V2SiO4 (Fd-3m), start: r²SCAN by spin-polarised G₀W₀@r2SCAN (with PBEsol+U's spin-orbit coupling added) -> band gap by G0W0 from r2SCAN with spin-orbit coupling 2.38 eV, splitting of the conduction edge between the spins by G0W0 from r2SCAN with spin-orbit coupling 0.00 eV, margin from the conduction edge up to the lowest empty d level by G0W0 from r2SCAN with spin-orbit coupling 0.00 eV